DFT results

| compound | case | theory | remark | quadrupole coupling C_Q of ¹⁷O [MHz] |
|---|---|---|---|---|
| amorphous InGaZnO4 (cooled at 270 K/ps) | O atom (bonded to 1 In and 2 Zn; to 2 In and 2 Zn without the defect; 2.52 Å from the defect) at an O vacancy holding one H (charge -1; as H on metal; the missing O was bonded to 1 In, 1 Ga and 2 Zn; nearest metals Ga at 1.9 Å, In at 2.2 Å, Zn at 2.2 Å, Zn at 2.7 Å and Zn at 3.6 Å) | HSE06 on r2SCAN geometries | such values missed their lab check; a learned potential made the glass; it may ionize in a larger cell; metals trap two of the electrons, and in HSE06 such forms are almost never as stable as charge +1 | 4.07 |